Q: What does HSE06 + transition-state theory with a kT/h prefactor give for a Si dangling bond (backed by three Si) near the interface of Al2O3 on Si(001) (0.5 Å into the Si from interface 2, the lower (001) face of Si against Al2O3, total charge 0, reaction: Si-F + H2O → Si-OH + HF) (remark: one path at one site in one model; an end point may not be fully relaxed; more than one step, with one saddle converged; not checked against measurements)?
A: The log10(k$_{forward}$ [s⁻¹]), ZPE included, at 125 °C is -4.3 and the log10(k$_{forward}$ [s⁻¹]), ZPE included, at 400 °C is 3.0.

Task: estimate the DFT-HSE06 result for S on O's site next to a vacancy of O in alpha-quartz SiO2 (space group P3221) (in its lowest form at each charge) (remark: not checked against measurements).
Answer: formation energy relative to the unstrained crystal at -1.5% hydrostatic volume strain, defect charge 0 30 meV, formation energy relative to the unstrained crystal at +1.5% hydrostatic volume strain, defect charge 0 -28 meV, strain-induced shift in formation energy under -2% in-plane biaxial strain on (001), charge state q = 0 79 meV, strain-induced shift in formation energy under +2% in-plane biaxial strain on (001), charge state q = 0 -78 meV, formation energy at -1% strain under [100] uniaxial stress relative to the unstrained crystal, charge state 0, energetically most favourable orientation -17 meV and formation energy at +1% strain under [100] uniaxial stress relative to the unstrained crystal, charge state 0, energetically most favourable orientation -65 meV

Q: What does harmonic transition-state theory on rev-vdW-DF2 give for HCOOH* → HCOO* + H* on Cp-precovered Rh(111) (1.3 Cp/nm²) (1.57 nm² cell) (remark: this method missed its lab check on clean surfaces' barriers)?
A: The log10 k$_{fwd}$ (s⁻¹) at 200 °C is 11.8, the log10 k$_{fwd}$ (s⁻¹) at 300 °C is 12.0, the log10 k$_{fwd}$ (s⁻¹) at 400 °C is 12.1 and the log10 of the site-normalized backward rate constant in s⁻¹ at unit coverages, 300 °C is 5.1.

Task: estimate the r2SCAN+rVV10 result for the reaction Zr* + 4 F* + 3 CH3OH(g) → ZrF(OCH3)3(g) + 3 HF(g) at the added Zr atom (originally bonded to 6 F) on β-ZrF$_{4}$(100) with one extra ZrF$_{4}$ unit (1.54 nm² cell) (remark: this method missed its lab check on which materials etch).
Answer: ΔE$_{rxn}$ per atom removed (overall reaction) 3.39 eV

Task: estimate the DFT-r2SCAN result for an O atom (of a hydroxyl; neighbours Ga at 2.10 Å (which has 6 O), In at 2.13 Å (6 O), In at 2.33 Å (5 O); H at 0.980 Å; 0.98 Å from the defect) at interstitial H (charge +1; as a hydroxyl; nearest metals Ga at 2.3 Å, In at 2.4 Å, Ga at 2.5 Å, In at 2.7 Å and Ga at 2.8 Å) in amorphous indium gallium oxide with an atomic In:Ga ratio of 1:5 (remark: such values missed their lab check; a learned potential made the glass).
Answer: ¹⁷O C_Q 5.17 MHz and quadrupole asymmetry parameter η 0.72

Q: What does HSE06 on r2SCAN+rVV10 geometries give for Zn-W co-doped wurtzite AlN with 12.5% Zn and 4.17% W on the cation sites (stress-free, one quasi-random Al40Zn6W2N48 cell) (remark: this method missed its lab check)?
A: The computed band gap (counting any defect levels) is 2.01 eV.

Q: What does G0W0@ωB97X-D3(BJ)//ωB97X-D3(BJ) give for gaseous NiCl2(thf) (name: dichloro(tetrahydrofuran)nickel) (remark: not checked against measurements)?
A: The ionization energy of occupied level 1, counted from the highest, degenerate levels grouped is 10.2 eV, the ionization energy of occupied level 2, counted from the highest, degenerate levels grouped is 10.6 eV, the ionization energy of occupied level 3, counted from the highest, degenerate levels grouped is 10.7 eV, the ionization energy of occupied level 4, counted from the highest, degenerate levels grouped is 10.8 eV, the ionization energy of occupied level 5, counted from the highest, degenerate levels grouped is 11.1 eV and the ionization energy of occupied level 6, counted from the highest, degenerate levels grouped is 11.1 eV.

Q: What does HSE06 on r2SCAN geometries give for an In atom (bonded to 5 O; to 6 O without the defect; 3.78 Å from the defect) at interstitial H (charge +1; as a hydroxyl; nearest metals Zn at 2.4 Å, Zn at 2.5 Å, In at 2.6 Å, In at 2.9 Å and Zn at 2.9 Å) in amorphous indium zinc oxide with an atomic In:Zn ratio of 1:3 (remark: such values missed their lab check, which had only other elements; a learned potential made the glass; includes a lasting rearrangement of the glass)?
A: The nuclear quadrupole interaction constant C_Q(¹¹⁵In) is 290 MHz.

Q: What does DFT-r2SCAN give for an O atom (bonded to 1 In and 2 Ga; 2.87 Å from the defect) at interstitial H (charge -1; as H on metal; nearest metals Ga at 1.5 Å, In at 2.7 Å, Ga at 2.8 Å, Ga at 3.5 Å and Ga at 3.6 Å) in amorphous indium gallium oxide with an atomic In:Ga ratio of 1:2 (remark: such values missed their lab check; a learned potential made the glass; usually not the lowest form at this charge; includes a lasting rearrangement of the glass)?
A: The ¹⁷O C_Q is 4.58 MHz and the quadrupole asymmetry parameter η is 0.26.

Q: What does DD-PBE0 give for one H sitting in an O vacancy of amorphous In-Sb oxide having In:Sb = 5:1 (remark: a learned potential made the glass; not checked against measurements)?
A: The standard deviation of the per-H reaction energy for H uptake by the vacancy from H$_{2}$ gas across sites, charge state 0 when empty, +1 when filled, E$_{F}$ at the conduction band minimum is 0.35 eV and the standard deviation of the per-H reaction energy for H uptake by the vacancy from H$_{2}$ gas across sites, charge state +2 when empty, +1 when filled, E$_{F}$ at the conduction band minimum is 0.65 eV.

Q: What does HISS give for a $\mathrm{La_{Hf}}$ center in ferroelectric orthorhombic HfO$_{2}$ (net spin 3 μB at charge +2 and 2 μB at charge +1) (remark: the same atoms are lower as another defect; the spin is unsure; the carrier changes its orbital on the way; such barriers missed their lab check, and real ones can be far lower)?
A: The non-radiative hole-capture barrier by Marcus theory, starting from charge state +1 is 0.06 eV.

Q: What does LAK on r2SCAN geometries give for the nearest metal to an H on metal at an O vacancy holding two H (charge 0) in amorphous In-Zn oxide (In:Zn = 1:2) (remark: such values missed their lab check; a learned potential made the glass; some sites include a lasting rearrangement of the glass)?
A: The mean abs(C_Q) of ⁶⁷Zn for 13 sites with Zn as that atom is 18.3 MHz, the ⁶⁷Zn NMR quadrupolar coupling magnitude abs(C_Q), lowest of 13 Zn sites is 8.5 MHz, the highest absolute value of C_Q(⁶⁷Zn) across 13 Zn-occupied sites is 29.7 MHz, the 1σ scatter of absolute ⁶⁷Zn C_Q values over 13 sites occupied by Zn is 5.7 MHz, the mean magnitude of the nuclear quadrupole coupling constant C_Q of ⁶⁷Zn over the 9 sites bonded to 3 O and 1 H is 18.9 MHz and the mean magnitude of the nuclear quadrupole coupling constant C_Q of ⁶⁷Zn over the 3 sites bonded to 4 O and 1 H is 17.1 MHz.